Calculated properties

## MoBiF6 (R-3)
DFT-PBEsol results
atomic volume: 17.3 Å³ per atom

## Pb2Cl5F (I4mm)
DFT-PBEsol results
atomic volume: 34.1 Å³ per atom

## HfWSi2C4 (P3m1)
DFT-r2SCAN results
atomic volume: 12.3 Å³ per atom

## CaHf2Ir2 (I4/mmm)
DFT-PBEsol results
atomic volume: 21.5 Å³ per atom

## RbLiCdS2 (C2/m)
DFT-PBEsol results
atomic volume: 25.2 Å³ per atom

## half-Heusler ScNiBi
DFT-r2SCAN results
atomic volume: 20.0 Å³ per atom

## Pd2NiAu3Sn6 (C2/m)
DFT-PBEsol results
atomic volume: 20.3 Å³ per atom

## Ti5CuAl4 (P4/mmm)
DFT-PBEsol results
atomic volume: 15.3 Å³ per atom